DFT results

Compound & Symmetry & Case & Method & Remark & Result \\
\hline
indium(I) selenide(0001) slab & P6$_3$/mmc, hexagonal & 16.9 Å thick & DFT (r2SCAN) & - & density of states within about 0.2 eV of the Fermi level 0.288 states/eV per atom \\
Ti$_8$N$_3$O & C2/m, monoclinic & Se$_{N}$ (site 1 of 2), sublattice concentration 1/9 & vdW-DF3-opt2 & doubtful: it includes the strain energy of another functional's geometry & substitution energy 4.13 eV \\
Mg2Ge2PAs3 & C2 & Sn substituting for Ge, 1 in 8 & DFT (PBEsol) & - & substitution energy -0.04 eV \\
AgBa$_3$Sb$_2$O$_9$ & P$\bar{3}$m1, trigonal & neutral H$_{i}$, 45-atom supercell, referenced to the pure elements & DFT-LDA & doubtful: it includes the strain energy of another functional's geometry & defect formation energy -1.38 eV \\
ordered Mg$_4$Ag$_3$Al$_{0.5}$Ga$_{0.5}$ & I4/mmm, tetragonal & - & AM05 & - & density of states within about 0.4 eV of the Fermi level 0.296 states/eV per atom \\
CsMgKTe$_2$ (cesium magnesium potassium telluride) & C2/m, monoclinic & - & PET-OMAD-S (machine-learned potential) & - & energy of formation -0.99 eV per atom \\
Ga$_2$Al$_5$N$_7$ (gallium aluminum nitride) & C2/m, monoclinic & - & DD-r2SCANH & - & calculated widest gap near the Fermi level 5.129 eV; calculated gap between filled and empty levels 5.129 eV \\
ordered In$_{0.6}$Al$_{0.4}$As$_{0.8}$Sb$_{0.2}$(0 1 0) slab & Imm2, orthorhombic & 8.5 Å thick & DFT (r2SCAN) & - & ionization potential 4.92 eV \\
Y4ScAg5 & P4/mmm & (101) surface, 10.3 Å film & hybrid DFT (HSE06) & doubtful: it includes the strain energy of another functional's geometry & surface energy 1.30 J/m² \\
MgYAl$_4$ intermetallic & - & (100)-oriented slab, t$_{film}$ ≈ 9 Å, surface ∥ parent {11-20}_hex, Zn replacing the outermost Mg & DFT (r2SCAN) & - & work function 4.10 eV \\
MgCd3Te4 & P-43m & - & MACE-MPA-0+D3(BJ) (machine-learned potential) & - & longitudinal speed of sound in a polycrystal 3.180 km/s; transverse speed of sound in a polycrystal 1.438 km/s; elastic Debye temperature 148.1 K \\
NbCo$_7$ intermetallic & Fm$\bar{3}$m, cubic & Ta$_{Nb}$, sublattice concentration 1/4 & DFT (r2SCAN) & - & density of states within about 0.4 eV of the Fermi level 0.789 states/eV per atom; spin polarisation near the Fermi level -64.25 %; net spin moment of the cell 38.49 μB; largest spin moment on one atom 2.082 μB \\